First-principles data

w-AlN, osmium dopant on an aluminum site (OsAl), charge state +3, S = 1, approximately C_3v symmetry by HSE -> N↑ − N↓ summed over all Al atoms 0.14 electrons, N↑ − N↓ summed over all N atoms 0.69 electrons, N↑ − N↓ summed over all Os atoms 1.16 electrons
sapphire (Al2O3), germanium dopant on an aluminum site (GeAl), total spin moment of 0 μB in the +1 charge state and 1 μB in the 0 charge state by r²SCAN (remark: one charge is never the lowest (negative U); from an extrapolated curve; such values missed their lab check) -> Franck–Condon energy E_FC in final charge state 0, from the ground-state geometry of initial charge state +1 1.98 eV, Huang–Rhys factor in charge state 0, starting from the geometry of charge state +1 30
the reaction Ru(dmpd)2* + O* → Ru(dmpd)* + CH3C(CH2)CHC(CH3)CH2O* on Ru(10-11), dmpd: 2,4-dimethylpentadienyl by RPBE//rev-vdW-DF2 (remark: this method puts whole depositions too far uphill) -> energy of reaction with all species adsorbed separately -1.79 eV
(Be, Si) co-doped layered hexagonal AlN with 16.7% Be and 16.7% Si on the cation sites, layers held flat, fully relaxed Al32Be8Si8N48 supercell, one special quasi-random structure by r2SCAN+rVV10 -> average Bader charge of Al 2.53 e, average Bader charge of Be 1.75 e, average Bader charge of Si 3.17 e, average Bader charge of N -2.51 e